| Formula | Symmetry | Case | Method | Remark | Result | experimental value |
|---|---|---|---|---|---|---|
| AlB₅N₆ | #8 | neutral B monovacancy (site 5 of 5), 36-atom host supercell | rVV10 | doubtful: the moment doesn't fit the electron count, so bands are partly filled on this k-mesh | theoretical widest gap near the Fermi level 1.957 eV; theoretical gap between filled and empty levels 0.000 eV | - |
| NbW3S4Se4 | P3m1 | neutral Se vacancy (site 1 of 4), 36-atom cell | GFN1-xTB (tight binding) | - | density of states within about 0.4 eV of the Fermi level 0.310 states/eV per atom | - |
| Mg₂Zn₃S₃Se₂(112̄0) surface | #160 | film 7.9 angstroms in thickness | PW91 | - | electron affinity 3.16 eV | - |
| orthorhombic Cu₂GeSe₃(100) surface | - | film 8.0 angstroms in thickness | SevenNet-l3i5 (machine-learned potential) | - | surface energy 0.28 J/m2 | - |
| θ-TaN(112̄0) surface | - | film 8.8 angstroms in thickness | GGA-PBE | doubtful: it includes the strain energy of another functional's geometry | surface energy 3.13 J/m2 | - |
| Cd₂Bi₂S₄IBr | #8 | - | GGA-PBEsol | - | volume 25.2 Å³/atom | - |
| In₂Ga₂AlAs₅(010) surface | #8 | film 6.1 angstroms in thickness | HSE06@PBE | - | electron affinity 4.55 eV | - |
| CdSb | Pbca | (001) surface, 8.5 Å film | DFT-LDA | doubtful: it includes the strain energy of another functional's geometry | surface energy 0.41 J/m2 | - |
| α-quartz SiO₂(101̄0) surface | #152 | film 10.0 angstroms in thickness | PW91 | - | electron affinity 4.07 eV | SiO2 (phase not stated): electron affinity 0.9 eV |
| KI | - | (001) film, about 11 Å thick | GGA-PBE | - | lattice constant a 5.082 Å; mean distance to the nearest neighbour 3.560 Å; height between the outermost atoms 7.246 Å | - |
| FeNiTe₂(112̄0) surface | #164 | film 7.8 angstroms in thickness | GGA-PBEsol | doubtful | mean distance to the nearest neighbour 2.478 Å; distance between the film's outermost nuclei 7.795 Å; shortest distance between two atoms 2.467 Å | - |
| InBTeF₄(110) surface | #216 | film 5.4 angstroms in thickness | r2SCAN+SOC | doubtful: the cells may differ in a second way, such as a distortion that only some of them made, so their differences needn't come from the stated change | theoretical band gap 0.78 eV | - |
| ordered Zr₀.₅Ti₀.₅Si₂(010) surface | #59 | film 7.2 angstroms in thickness | DFT-LDA | - | work function 4.61 eV | - |
| LuScSi₂O₇ | #5 | neutral O monovacancy (site 3 of 4), 33-atom host supercell | HSEsol | - | theoretical widest gap near the Fermi level 5.413 eV; theoretical gap between filled and empty levels 5.413 eV | - |
| In₄Ga₃AlN₈ | #8 | Cd at the In position (site 2 of 4), site fraction 1/8 | GGA-PBEsol | - | theoretical widest gap near the Fermi level 0.538 eV; theoretical gap between filled and empty levels 0.000 eV | - |
| HgZnSeTe | #160 | neutral Hg on the Se site, 28-atom supercell, elemental reference states | GGA-PBEsol | - | formation energy 2.30 eV | - |
| Al₂Cu(101̄0) surface | #164 | film 7.4 angstroms in thickness | GGA-PBEsol | - | surface energy 1.17 J/m2 | - |
| Cu₄InGa₃O₈ | #10 | Hg at the Cu position (site 1 of 2), site fraction 1/8 | GGA-PBEsol | - | substitution energy 1.40 eV | - |
| ZrSiN2O | Cc | - | MACE-MPA-0 (machine-learned potential) | - | volume 15.6 Å³/atom | - |
| ordered ZnS₀.₅Se₀.₅(112̄0) surface | #156 | film 5.8 angstroms in thickness | r2SCAN+D3(BJ) | - | ionization potential 6.30 eV | - |
| BiSbTe₃ | #10 | 2D sheet, 1L | PBE+D3(BJ) | - | formation energy -0.08 eV/atom | - |
| TaW2 | P-3m1 | (10-10) surface, 11.8 Å film | EAM (force field) | - | surface energy 2.83 J/m2 | - |
| Pb₃SeTe₂ | #139 | - | GGA-PBEsol | - | lattice constant a 4.488 Å; lattice constant c 18.94 Å; density 8.319 g/cm³; mean distance to the nearest neighbour 3.106 Å; mean distance from Se to its 6 nearest neighbours 3.128 Å | - |
| ZrAlC₂(110) surface | #123 | film 6.8 angstroms in thickness | GGA-PBEsol | - | surface energy 1.29 J/m2 | - |